| crystal | symmetry | case | theory | remark | result |
|---|---|---|---|---|---|
| Au7NbPd | Imm2 | - | PBEsol+DMFT | - | maximum dynamically screened moment of a d shell in the paramagnetic state 0.532 μ_B; largest unscreened (instantaneous) d-shell local moment 1.860 μ_B; m*/m_band 1.157 |
| VPtS4 | C2/m | neutral S vacancy (next to 2 Pt and 1 V), 36-atom cell | HSE06+D3(BJ) | - | density of states within about 0.4 eV of the Fermi energy 0.073 states/eV per atom; spin polarization near the Fermi level 25.49 %; net spin magnetic moment per cell 6.004 μ_B; highest spin magnetic moment among all atomic sites 1.471 μ_B |
| InLiMgO3 (010) | Imm2 | d_slab = 10.7 Å | DFT (r2SCAN) | - | CBM depth below vacuum 2.74 eV |
| PdSe6WZr | - | chlorine-for-selenium substitution (ClSe) (site 4 of 6) in a sheet, site fraction 1/18 | DFT (PBEsol) | - | substitution energy 0.01 eV |
| B2MnMo4Si | Fmmm | - | hybrid DFT (HSE06) | not the ground state | density of states within about 0.4 eV of the Fermi energy 0.389 states/eV per atom; spin polarization near the Fermi level 23.35 %; highest spin magnetic moment among all atomic sites 3.333 μ_B |
| FIRb | I4/mmm | - | DFT (r2SCAN) | - | a-axis length 4.178 Å; lattice parameter c 20.97 Å; density 4.199 g/cm³; average nearest-neighbor distance 2.660 Å; minimum interatomic distance 2.625 Å |
| YbCrO3 (ytterbium chromite) | Pnma | sulfur-for-oxygen substitution (SO) (5-fold site), site fraction 1/24 | hybrid DFT (HSE06) | 4f levels left out; 4f moments left out | computed maximum gap around the Fermi energy 3.573 eV; computed electronic gap between occupied and empty levels 3.573 eV; net spin magnetic moment per cell 24 μ_B; highest spin magnetic moment among all atomic sites 2.842 μ_B |
| CGeRu2Y | Cmcm | lanthanum-for-yttrium substitution (LaY), 25% La substitution | SOGGA | - | density of states within about 0.4 eV of the Fermi energy 0.605 states/eV per atom |
| ordered Cd0.4Hg0.4Zn0.2Se | I-4m2 | sulfur-for-selenium substitution (SSe) (next to 2 Cd and 2 Zn), 10% S substitution | hybrid DFT (HSE06) | - | a-axis length 4.261 Å; lattice parameter c 30.37 Å; average distance from the dopant site to its 4 nearest neighbors 2.488 Å; volume change per atom -1.366 % |
| Fe4CoGa | Cm | - | DFT (PBEsol) | - | heat of formation -0.09 eV/atom |
| CaIr2ScTa | - | (100) thin film, ~9 Å thick, outermost Ir replaced by Cu | DFT (LDA) | - | density of states within about 0.2 eV of the Fermi energy 0.952 states/eV per atom; highest spin magnetic moment among all atomic sites 0.000 μ_B |
| AgBa5Zn4 | P4/mmm | - | hybrid DFT (HSE06) | doubtful: it includes the strain energy of another functional's geometry | heat of formation -0.15 eV/atom |
| C4SiTi2W | Pm | neutral carbon vacancy (VC) (next to 2 Si and 2 W), 32-atom simulation cell, with respect to the elemental phases | AM05 | doubtful: it includes the strain energy of another functional's geometry | ΔE_f 1.58 eV |
| Au2CuLa4Ru | Pmm2 | - | vdW-DF-cx | doubtful: it includes the strain energy of another functional's geometry | heat of formation -0.44 eV/atom |
| CsLaTe2 | R-3m | - | DFT (r2SCAN) | - | harmonic average of the effective mass of holes over crystal directions 0.538 mₑ |
| AlPtZr | P-62m | - | hybrid DFT (HSE06) | - | computed energy gap 0.00 eV |
| Bi2SbScTe6 | Pm | freestanding sheet, 2 layers thick | HSE06+D3 | - | computed energy gap 0.93 eV |
| Pt2Te (0001) | P63/mmc | d_slab = 4.3 Å | mBEEF | - | density of states within about 0.2 eV of the Fermi energy 0.707 states/eV per atom |
| SnPt4Se10 | P-3m1 | S substituting for Se (site 5 of 5), 2.5% S | HISS | doubtful: differences from other cells or methods may come from unequal k-meshes, smearings or other settings | density of states within about 0.4 eV of the Fermi energy 0.049 states/eV per atom |
| Mg2Ir5AlB2 | P4/mbm | neutral Mg-on-Al antisite, 40-atom cell, from the pure elements | hybrid DFT (HSE06) | doubtful: it includes the strain energy of another functional's geometry | ΔE_f 1.92 eV |
| ScGaAl8N10 | C2/m | - | GAM | - | harmonic average of the effective mass of holes over crystal directions 0.540 mₑ; GaAl4N5–ScAl4N5 mixing energy (Immm endmembers as reference) -5.237 meV/atom |
| Sr2AsCl | R-3m | - | PET-OMat-S (machine-learned potential) | - | bulk modulus K 27 GPa |
| A15 Nb3Pt | Pm-3n | Ru substituting for Nb, 1 in 24 | DFT (r2SCAN) | - | substitution energy 0.02 eV |
| URh2Si2 | Fmmm | neutral U vacancy, 30-atom cell | DFT (PBEsol) | - | density of states within about 0.4 eV of the Fermi energy 1.405 states/eV per atom; spin polarization near the Fermi level 5.55 %; net spin magnetic moment per cell 2.176 μ_B; highest spin magnetic moment among all atomic sites 1.763 μ_B |
| As5BiY6 | C2/m | - | r²SCAN+SOC | - | density of states within about 0.4 eV of the Fermi energy 0.114 states/eV per atom |
| In6N2P3Sb | Pm | sulfur-for-phosphorus substitution (SP) (site 2 of 3), site fraction 1/6 | DFT (PBEsol) | - | substitution energy -0.73 eV |
| GaMgPd | P-62m | - | DFT (PBEsol) | - | density of states within about 0.4 eV of the Fermi energy 0.368 states/eV per atom |
| In2N7Sc4Y | C2/m | - | r²SCAN+SOC | - | heat of formation -1.49 eV/atom |
| AlFeLi2O4 | Pmn21 | neutral lithium vacancy (VLi), 32-atom simulation cell, with respect to the elemental phases | WC | doubtful: it includes the strain energy of another functional's geometry | ΔE_f 4.54 eV |
| CaGe6Ru4 (100) | I-42m | d_slab = 9.7 Å | hybrid DFT (HSE06) | - | E_vac − E_F 4.19 eV |
| BeHg2Te5Zn2 | Pm | - | DFT (r2SCAN) | - | mean atomic volume 30.0 Å^3/atom |
| NTiZr (010) | Pmmn | d_slab = 10.3 Å | DFT (LDA) | - | computed energy gap 0.00 eV |